tetragonal Ca4BiO4 (I4/mmm) by r²SCAN -> electric field gradient Vzz at the Bi site 53.46 10²¹ V/m², field-gradient asymmetry (Vxx − Vyy)/Vzz at the Bi nucleus 0.00, highest nuclear quadrupole resonance frequency of ²⁰⁹Bi 90.9 MHz